DFT results

Crystal & Symmetry & Functional & Result \\
\hline
As1 Ga1 O3 & Cm & r2SCAN & largest linear electro-optic coefficient 3.58 pm/V; max. electro-optic FOM (n³r) 26.5 pm/V; maximum electro-optic figure of merit n³r/ε (ε along the field) 3.02 pm/V \\
ordered AlSb$_{0.75}$As$_{0.25}$ & P$\bar{4}$3m & r²SCAN and r²SCAN+rVV10 & largest linear electro-optic coefficient 1.70 pm/V; max. electro-optic FOM (n³r) 52.2 pm/V; maximum electro-optic figure of merit n³r/ε (ε along the field) 4.62 pm/V; refractive index 3.129 \\
ordered Mg$_{0.125}$Zn$_{0.875}$O & P3m1 & r2SCAN & largest linear electro-optic coefficient 3.71 pm/V; max. electro-optic FOM (n³r) 30.7 pm/V; maximum electro-optic figure of merit n³r/ε (ε along the field) 3.38 pm/V \\
Cd1 Ge1 N2 & I$\bar{4}$2d & r2SCAN & largest linear electro-optic coefficient 0.30 pm/V; max. electro-optic FOM (n³r) 4.73 pm/V; maximum electro-optic figure of merit n³r/ε (ε along the field) 0.42 pm/V \\